Computed values

According to DFT (r2SCAN), rock-salt ErP has a volume of 22.0 Å3/atom.